Calculated properties

ordered AgAl₀.₅Ga₀.₅Te₂ in No. 82 by PBEsol => calculated min. direct gap 0.649 eV
AcLaSeTe₃Tl₂ in No. 8, ordering with Cm symmetry, 50% of pairs unlike by HSE06 => density ρ 6.689 g/cm^3, mean nearest-neighbour distance 3.232 Å, lattice constant a 16.18 Å, lattice parameter b 9.349 Å, length of lattice vector c 9.716 Å, angle β between the conventional lattice vectors a and c 123.4 degrees
Mg₂OSc₆ in No. 225, under biaxial strain of -2.4% in the (001) plane by r2SCAN => calculated VBM–CBM gap 0.0 eV
AlGaSe₃ in No. 36, under biaxial strain of -1.2% in the (010) plane by r2SCAN+D3(BJ) => directional harmonic mean hole mass ⟨1/mh*⟩⁻¹ 1.115 m_e, strain-induced change in total energy 3.373 meV per atom, average in-plane normal stress (+ tensile, − compressive) -1.948 GPa